With HSE06 hybrid DFT, we obtain for Ti<sub>2</sub>N<sub>2</sub>O (space group P-3m1) an enthalpy of formation of -1.83 eV atom⁻¹.